Calculated properties

| crystal | symmetry | theory | result |
|---|---|---|---|
| ZrCuAgSe₃ | Cmcm | r2SCAN | silver 4d occupation number per atom 9.9; DOS-weighted average of E − E_VBM over occupied Ag 4d states -3.87 eV; copper 3d occupation number per atom 9.7; DOS-weighted average of E − E_VBM over occupied Cu 3d states -2.69 eV; zirconium 4d occupation number per atom 2.8; selenium 4p occupation number per atom 4.7 |
| stannite-type HgCu₂GeTe₄ | - | r2SCAN+rVV10 | germanium 4p occupation number per atom 2.4; tellurium 5s occupation number per atom 1.8; occupied Te 5s band centre relative to EF -11.84 eV; tellurium 5p occupation number per atom 4.5; occupied Te 5p band centre relative to EF -3.32 eV |
| MnCuRb₂Br₆ | I4/mmm | r2SCAN+U+rVV10 | rubidium 4p occupation number per atom 6.0; occupied Rb 4p band centre relative to EF -10.19 eV; copper 3d occupation number per atom 9.5; occupied Cu 3d band centre relative to EF -2.43 eV; manganese 3d occupation number per atom 5.2; occupied Mn 3d band centre relative to EF -4.11 eV |
| Cu₃NiSr₂Sb₄ | P4̄m2 | r2SCAN | nickel 3d occupation number per atom 9.0; occupied Ni 3d band centre relative to EF -1.44 eV; copper 3d occupation number per atom 9.8; occupied Cu 3d band centre relative to EF -3.38 eV; antimony 5s occupation number per atom 1.7; occupied Sb 5s band centre relative to EF -9.75 eV |